DFT results

an O vacancy with added H near the interface of amorphous HfO2 on amorphous InGa3Zn2O8, 0.7 Å into the amorphous InGa3Zn2O8 from interface 2
functional: hybrid DFT (HSE06)
remark: one site in one model; one charge is only metastable; the glass itself may hold the carrier; the passivant doesn't stay bonded at the defect; a nearby site is lower; a lower state of another sort isn't counted; includes a wider rearrangement of the stack; its depth differs with its charge; this method missed its lab check
transition level above valence band of amorphous InGa3Zn2O8 (+3/+1): 2.93 eV

near-interfacial V_O in an amorphous Al₂O₃/InGa₃Zn₂O₈ bilayer, both layers amorphous, layer: amorphous Al₂O₃, distance from interface 1: 3.0 Å, bonded atoms: 3 Al
functional: TASK
remark: one site in one model; a nearby site is lower; a lower state of another sort isn't counted; a lower structure may be missing; the same calculation in HSE06 missed its lab check
transition level above valence band of amorphous InGa3Zn2O8 (+2/0): 2.24 eV